Computed values

Compound & Space group & Case & Method & Remark & Result \\
\hline
the gas-phase ligand exchange Ir(EtCp)(CO)2 + Al(CH3)3 → Ir(CH3)(CO)2 + Al(EtCp)(CH3)2 & - & - & ωB97M-V//ωB97X-D3(BJ) & - & κ_Eckart (highest TS, 100 °C) 1; κ_Eckart (highest TS, 200 °C) 1; κ_Eckart (highest TS, 300 °C) 1; κ_Eckart (highest TS, 400 °C) 1 \\
ZrB2 & P6/mmm & substitutional Au impurity at the Zr site, element-rich limits at μi = μi(pure element) or where a vacancy formation energy reaches zero, other compounds neglected & PBEsol on r2SCAN geometries & not checked against measurements; may not be converged with the cell's size & Au impurity formation energy in the Zr-rich limit, referenced to bulk Au 6.61 eV; Au impurity formation energy in the B-rich limit, referenced to bulk Au 3.36 eV \\
vacancy-compensated Li-doped zinc-blende Zn0.67Mg0.33O (8.33% of cation sites substituted, 4.17% of O sites vacant) & - & zero pressure, one Zn28Mg16Li4O46 SQS & HSE06 on r2SCAN+rVV10 geometries & not checked against measurements & ΔEv relative to wurtzite (anion alignment) 0.09 eV; lowest unoccupied level relative to that of the wurtzite phase, aligned at the anions -0.14 eV \\
reaction Ru(C6H6)(chd)* → Ru(cyclo[CCHCHCHCHCH])(chd)* + H* on Al-terminated RuAl(100) precovered with 1.2 chd per nm² & - & 1.61 nm² cell, chd: 1,3-cyclohexadiene & RPBE//rev-vdW-DF2 & the barrier may be too low, as DFT didn't follow the whole path; the reactant is unbound in this method, so this means little & activation energy (Ea) relative to the adsorbed reactant state 1.34 eV \\